First-principles data

With r²SCAN+rVV10, we obtain for the reaction O-H* + Ru(acac)2(CO)2 → O-Ru(acac)(CO)2* + Hacac (Ru(acac)2(CO)2 = bis(acetylacetonato)dicarbonylruthenium) at a full inhibitor layer of acetic acid (bound by AcOH + OH* → C2H3O2* + H2O; 3.4 per nm²), less one molecule per cell, on a-SiO₂ with an OH site density of 4.1 sites/nm² (1.45 nm² of surface per supercell) (remark: one patch of a glass that a learned potential made; the slab has a lower form) a shorter of the two reacting H-O distances at the TS of 1.01 Å, a d_long(H-O) of the reacting pairs at the TS of 1.45 Å, a shortest of 3 reacting Ru–O distances in the TS geometry of 2.10 Å and a d(Ru–O)_TS, longest of 3 reacting pairs of 2.82 Å.